Calculated properties

[DFT (r2SCAN)] In3NAs2 in P3m1, +2% biaxial strain in the (10-10) plane, other dimensions held: density of states within about 0.2 eV of the Fermi level = 0.115 states/eV per atom, energy relative to the unstrained cell = 9.249 meV/atom, mean in-plane stress, positive in tension = 2.960 GPa